Computed values

Compound; Case; Method; Remark; l = 0 component of the spin population in the atom's PAW augmentation sphere [electrons]; p component of the local spin magnetization in the PAW sphere [electrons]; d-projected spin population within the atomic PAW sphere [electrons]
amorphous InGaZnO4 of low density (5.53 g/cm³); "In atom (neighbours O at 2.06, 2.11, 2.17 and 2.18 Å; nearest metal Ga at 3.01 Å; 1.95 Å from the defect) at an O vacancy (charge +1; the missing O was bonded to 3 In; nearest metals In at 1.9 Å, In at 2.0 Å, In at 2.6 Å, Ga at 2.9 Å and In at 3.1 Å)"; HSE06 on r²SCAN geometries; "a learned potential made the glass; this form is never the stable one in HSE06"; 0.056; 0.048; 0.014